Calculated properties

CoIr$_{3}$Si$_{4}$ [Pm] was studied in PBE+rVV10L, where its volume equals 14 Å³ per atom.